Q: What does HSE06 ΔSCF on r²SCAN+rVV10 geometries give for a Hf atom (in Cl3Hf; bonded to 3 Cl, and to N and 2 O of the surface) of the adsorbed product of the step N-H* + HfCl4 → N-HfCl3* + HCl on aminated monoclinic HfO2(001), with 3.8 bridging NH2 and 3.8 bridging OH per nm² (coverage 0.95 per nm²) (remark: its lab check passed, but had no case like this; the surface is metastable, as it has a lower form; the product may have lower forms; less sure for a transition metal in a compound)?
A: The E$_{B}$(Hf 4f7/2) − E$_{B}$(substrate Hf 4f7/2) is 0.18 eV.

Task: estimate the HSE06 ΔSCF on r²SCAN+rVV10 geometries result for a Hf atom (in C6H18HfN3; bonded to 3 N, and to 2 O of the surface) of the adsorbed product of the step O-H* + HfCp(NMe2)3 → O-Hf(NMe2)3* + CpH on α-cristobalite SiO$_{2}$ (101) with silanol number α$_{OH}$ = 4.9 nm⁻² (single silanols) (coverage 0.61 per nm²) (remark: not checked against measurements; the product may have lower forms; less sure for a transition metal in a compound).
Answer: shift in Hf 4f7/2 binding energy from that of Hf bound to 3 N and 5 C in tris(dimethylamido)cyclopentadienylhafnium vapour 0.65 eV